a-HfO₂ (6.7 OH/nm²), reaction HfCl4 → HfCl3* + Cl* at a full inhibitor layer of pinacolborane (bound by HBpin + H* → BC6H12O2* + H2; 3.3 per nm²), less one molecule per cell,, in-plane cell area 1.19 nm² by r2SCAN+rVV10 (remark: one patch of a glass that a learned potential made) → transition-state Hf-O distance of the reacting pairs, shorter of the two 2.17 Å, d_long(Hf-O) of the reacting pairs at the TS 2.30 Å, transition-state Cl-Hf distance of the reacting pairs, shorter of the two 2.53 Å, d_long(Cl-Hf) of the reacting pairs at the TS 3.35 Å
clean Cu(111), reaction [C3H7O]* + HfCp(NMe2)3 → NMe2* + [C3H7O]Hf(C5H5)(NMe2)2 (HfCp(NMe2)3 = (cyclopentadienyl)tris(dimethylamido)hafnium) at a full inhibitor layer of isopropanol (bound by iPrOH → C3H7O* + ½ H2; 3.4 per nm²), in-plane cell area 1.48 nm² by r2SCAN+rVV10 (remark: an unconfirmed saddle) → length of the reacting Hf–O bond in the transition-state structure 2.04 Å, length of the reacting Hf–N bond in the transition-state structure 2.40 Å, length of the reacting N–Cu bond in the transition-state structure 2.55 Å
bare Ru(0001), reaction [C5H7O2]* + HfCp2Me2 → Me* + [C5H7O2]Hf(C5H5)2Me* (HfCp2Me2 = bis(cyclopentadienyl)dimethylhafnium) at a full inhibitor layer of acetylacetone (enol) (bound by Hacac → C5H7O2* + ½ H2; 2.5 per nm²), 1.57 nm² cell by r2SCAN+rVV10 (remark: other bonds change too) → length of the reacting Hf–O bond in the transition-state structure 2.82 Å, length of the reacting Hf–C bond in the transition-state structure 2.51 Å, length of the reacting C–Ru bond in the transition-state structure 2.24 Å